{"compound": "Si0.5Ge0.5(100)-(2×1), with one H on each dimer atom", "system": "etch step (*Ge)2(*SiH)GeH + HCl(g) → (*Ge)2(*SiH)GeCl + H2(g) (HCl replacing H), 1.22 nm² cell", "method": "RPBE//r²SCAN+rVV10", "remark": "not checked against measurements; one random arrangement of the alloy", "adsorption energy of the unreacted molecule (negative = exothermic) [eV]": 0.14, "reaction energy ΔE = E(separated products) − E(separated reactants) [eV]": -0.56, "reaction energy to the adsorbed products, referenced to the separated reactants, excluding desorption [eV]": -0.54, "desorption energy (E_des) of the gas-phase product [eV]": -0.02}
{"compound": "substrate-free ZrO2 film 6 cation layers thick, cut parallel to the (001) plane of the tetragonal P42/nmc crystal", "system": "Miller indices based on a 3.6 × 3.6 × 5.2 Å unit cell, each surface carrying 2 extra O in peroxide form per 26 Å² cell", "method": "r²SCAN+rVV10", "remark": "not checked against measurements; the k-mesh can miss a band edge", "E_vac − E_CBM(bulk) averaged over both faces [eV]": 3.76}
{"compound": "product complex of the gas-phase reaction CoCp2 + Si(OH)(NH2)3 → Co(OSi(NH2)3)Cp + CpH", "system": "doublet; second reactant: a molecular model of a silanol on nitride; surface modeled: silicon nitride", "method": "ωB97X-D3(BJ)", "H–C separation for the bond created by the reaction [angstrom]": 1.11, "bond order (Mayer) of the H–C bond formed on going from reactants to products": 0.89}
{"compound": "an adlayer of CH3O on Si-terminated tetragonal WSi2(112)", "system": "1.24 nm² cell", "method": "RPBE//rev-vdW-DF2", "remark": "not checked against measurements; the surface itself rearranges; may be far too high, as forms that rebuild the surface were set aside", "E_f/adsorbate (mean) at 11.3 per nm², gas references CH4, H2O and H2 [eV]": 1.36}
{"compound": "gaseous GaF3(PMe3)", "system": "name: trifluoro(trimethylphosphine)gallium", "method": "ωB97M-V//ωB97X-D3(BJ)", "remark": "not checked against measurements", "vertical IP [eV]": 10.67, "adiabatic ionisation energy (cation relaxes to weakly associated fragments) [eV]": 9.17, "electron affinity (adiabatic, anion in loosely held pieces) [eV]": 0.57, "VDE of the anion (dissociated into weakly bound fragments) [eV]": 3.63}
{"compound": "Σ31 (651)[-111] symmetric tilt grain boundary in rock-salt TiN", "method": "DFT (PBEsol)", "remark": "not checked against measurements", "interfacial energy of the grain boundary [J m-2]": 2.320}
{"compound": "the second intermediate in the aqueous cleavage of the Si-Si bond of Si(SiH3)(OH)2-SiH3 (a cluster model of silicon) by water (helped by ethylenediamine)", "system": "3 further explicit waters, etchant at 1 mol/L, associative path; at this point: with the bond broken and a new group on the center", "method": "B3LYP-D4/C-PCM", "d(Si–Si) for the bond to the leaving group [angstrom]": 4.134}
{"compound": "C(0001) (graphite)", "system": "one impact of a neutral 30 eV Ar atom, incident along the normal, aimed at a point 0.1 Å from the highest C atom, on a line that passes 0.10 Å from C at the top and 1.36 Å from C at the top, slab at 0 K", "method": "r²SCAN molecular dynamics", "remark": "not checked against measurements; one trajectory, not a mean", "no. of slab bonds still broken at the end": 0.00}
{"compound": "gas-phase reaction SiCl3(CH2CH2CH3) + Si(NH2)4 → Si(NH2)3(NHSiCl2(CH2CH2CH3)) + HCl", "system": "second reactant: a molecular model of an amino group; surface modeled: silicon nitride", "method": "transition-state theory with Eckart tunneling on ωB97M-V//ωB97X-D3(BJ)", "remark": "not checked against measurements", "log10 of the per-collision reaction probability at 100 °C in the high-pressure limit": -9.9, "log10 of the per-collision reaction probability at 200 °C in the high-pressure limit": -9.2, "log10 of the per-collision reaction probability at 300 °C in the high-pressure limit": -8.8, "log10 of the per-collision reaction probability at 400 °C in the high-pressure limit": -8.4}
{"compound": "Al0.67Sc0.33N (wurtzite), B content 8.33% of cation sites", "system": "fully relaxed, single Al28Sc16B4N48 SQS, single domain", "method": "r²SCAN+rVV10", "remark": "not checked against measurements", "e33 [C/m2]": 2.15, "e31 [C/m2]": -0.80, "e15 [C/m2]": -0.26, "effective thin-film piezoelectric coefficient e31,f [C/m2]": -2.17}
{"compound": "wurtzite AlN with La on 16.7% of the cation sites", "system": "(0001) film at -1% biaxial strain, one quasi-random Al40La8N48 cell, uniform polarization reversal through the layered hexagonal structure", "method": "DFT (LDA)", "remark": "not checked against measurements", "activation barrier for ferroelectric switching [meV per formula unit]": 459.2, "energy of the polarization-reversed state with respect to the starting state, for a fixed dopant arrangement [meV per formula unit]": 10.8, "P_sp (half the switching charge along c) [μC/cm2]": 127.9}
{"compound": "amorphous InGaZnO4 (cooled at 3 K/ps)", "system": "O atom (bonded to 1 In and 2 Ga at 1.86 to 2.10 Å), defect-free, quenched sample 7", "method": "DFT (r2SCAN)", "remark": "such values missed their lab check; a learned potential made the glass", "¹⁷O quadrupolar coupling constant C_Q [MHz]": 4.78, "asymmetry parameter of the nuclear quadrupole interaction": 0.33}
{"compound": "near-interface V_Si in the Si(001)/SiO2 system, interface model 3", "system": "3.3 Å deep on the Si side of interface 2, 4 Si bonds at the site", "method": "TASK", "remark": "one site in one model; a metastable level in HSE06; the defect moves or rebonds away from this site; a nearby site is lower; a lower state of another sort isn't counted; includes a wider rearrangement of the stack; the same calculation in HSE06 missed its lab check", "ε(+1/0) − E_VBM, Si [eV]": 0.86}
{"compound": "the reaction CHNH* → CNH* + H* on Co/Si-terminated CoSi(100)", "method": "r²SCAN+rVV10//rev-vdW-DF2", "remark": "the same calculation in rev-vdW-DF2 missed its lab check; the slab's lower magnetic state isn't used", "activation energy from the adsorbed reactant [eV]": 0.95}
{"compound": "amorphous phase of In-Ga-Zn-O with 2:1:1 cation stoichiometry", "system": "O atom (bonded to 1 In, 1 Ga and 1 Zn; 3.27 Å from the defect) at interstitial H (charge -1; as H on metal; nearest metals Zn at 1.6 Å, Ga at 1.8 Å, In at 3.0 Å, In at 3.2 Å and Zn at 3.3 Å)", "method": "DFT (r2SCAN)", "remark": "such values missed their lab check; a learned potential made the glass; usually not the lowest form at this charge", "¹⁷O quadrupolar coupling constant C_Q [MHz]": 4.76, "asymmetry parameter of the nuclear quadrupole interaction": 0.58}
{"compound": "gaseous RhHCl2", "method": "PBE0-D3(BJ)", "remark": "a ground state's spin is unsure", "dipole moment [D]": 0.28, "energy of the highest occupied molecular orbital [eV]": -7.97, "theoretical E_gap (HOMO-LUMO) [eV]": 2.96, "E_ZPVE [kJ mol⁻¹]": 22.3, "standard molar entropy at 298 K [J/(mol K)]": 316, "harmonic wavenumber of the strongest infrared band [1/cm]": 437}
{"compound": "gaseous WF2Cl3", "system": "name: trichlorodifluorotungsten", "method": "ωB97M-V//ωB97X-D3(BJ)", "W 5d contribution to the orbital occupied by the extra electron at the optimized anion geometry [%]": 68, "Cl 3p contribution to the orbital occupied by the extra electron at the optimized anion geometry [%]": 18, "F 2p contribution to the orbital occupied by the extra electron at the optimized anion geometry [%]": 10, "proportion of the added electron's orbital lying outside the occupied shells of the free atoms at the optimized anion geometry [%]": 4, "RMS radius of the excess-electron orbital in the relaxed anion [angstrom]": 1.6}
{"compound": "gaseous InMeCl2⁺", "system": "doublet, cation of: dichloro(methyl)indium", "method": "ωB97X-D3(BJ)", "Hirshfeld charge q(In) [e]": 0.85, "sum of Hirshfeld atomic charges over the CH3 ligand [e]": 0.28, "partial charge per Cl atom (Hirshfeld) [e]": -0.07, "In Hirshfeld spin population": 0.13, "Hirshfeld-partitioned spin population of the methyl fragment": 0.70, "Hirshfeld spin on each Cl": 0.08}
{"compound": "Ge-I", "system": "C at a substitutional site, neutral charge state, defect density 1×10²⁰ cm⁻³", "method": "PBEsol (partly with r²SCAN force constants) + T-matrix and Boltzmann transport", "remark": "the same calculation in r2SCAN missed its lab check; the host's gap nearly or wholly closes in this functional; sensitive to a small gap between the defect's levels", "κ_L (300 K, defect mass perturbation only) [W/mK]": 44.0, "κ_lat at 300 K with the defect modeled as a pure force-constant perturbation [W/mK]": 42.3}
{"compound": "single gas-phase pair of neutral H and Ni atoms", "system": "lowest electronic state found, relative to the separated-atom limit", "method": "scalar-relativistic r²SCAN", "remark": "not checked against measurements", "potential energy of interaction with the atoms 1.2 Å apart [eV]": -2.267}
{"compound": "atomic N adsorbed on bare Co(0001)", "system": "coverage 1.19 per nm²", "method": "r²SCAN+rVV10", "deformation energy of the substrate [eV]": 0.24, "interaction energy between the deformed adsorbate and the deformed surface [eV]": -5.23, "non-local dispersion part of the adsorption energy [eV]": -0.11, "ΔZPVE upon adsorption [eV]": 0.09, "highest harmonic vibrational frequency of the adsorbate [1/cm]": 612}
{"compound": "amorphous WO3 with 4.1 OH per nm² (a model of tungsten's native oxide) versus amorphous Si3N4 with 4.3 NH2 and 4.3 NH per nm²", "system": "initial uptake of tris(acetylacetonato)ruthenium with no inhibitor, p_precursor = 10 Pa", "method": "transition-state theory on HSE06-D3(BJ)//r²SCAN+rVV10 (no better than guessing on published processes)", "remark": "r2SCAN+rVV10 missed its lab check on sticking probabilities; first steps on ideal surfaces, not a film's selectivity; one patch of a glass that a learned potential made; the slab has a lower form; this approach missed its lab check on selectivity; uptake on oxidised W may be too high", "log₁₀ of the uptake-rate ratio of oxidized W to Si3N4 at 150 °C": 12.9, "log₁₀ of the uptake-rate ratio of oxidized W to Si3N4 at 250 °C": 11.7, "log₁₀ of the uptake-rate ratio of oxidized W to Si3N4 at 350 °C": 10.1}
{"compound": "perovskite PrAlO3", "system": "stress-free, space group R-3c, pseudocubic axes a ≤ b ≤ c, single domain at 0 K and fixed strain", "method": "DFT (LDA)", "minimum principal static relative permittivity": 20.0, "intermediate principal static relative permittivity": 20.1, "largest principal static dielectric constant": 27.9}
{"compound": "Al(C2H5)I2(a) → AlI2(a) + C2H5(a), θ-CuAl2(001), Al termination", "method": "harmonic transition-state theory on rev-vdW-DF2", "remark": "this method missed its lab check on barriers", "log10 of the forward rate coefficient in s⁻¹ at 200 °C": 5.0, "log10 of the forward rate coefficient in s⁻¹ at 300 °C": 6.2, "log10 of the forward rate coefficient in s⁻¹ at 400 °C": 7.1, "300 °C reverse rate constant per site at unit coverages, log10(k/s⁻¹)": 6.9, "log10 of the reaction probability per incident gas molecule at 300 °C": 0.0}